At the DFT-r2SCAN level, AlIn₃Cu₄O₈ (P2/m, no. 10) (uniaxial [001] strain of -0.5%) shows a calculated lowest direct band-gap energy E_dir of 0.959 eV.
According to DFT-PBE, Ti₂SrCaO₆ (Amm2, no. 38) has an E_form of -3.1 eV/atom.
According to DFT-PBE, a 2D form of SnTiSe₄ (biaxially strained in plane by -0.8%) has a ⟨dNN⟩ of 2.609 Å, a vertical height h between the lowest and highest atoms of 3.182 Å, a shortest Ti–neighbor distance in the first coordination shell of 2.588 Å and a longest Ti bond length in the first coordination shell of 2.589 Å.
At the MACE-MPA-0 (machine-learned potential) level, HfTi6C2N5 (R3m) (-3.6% biaxial strain in the (0001) plane) shows an atomic volume of 10 Å³/atom.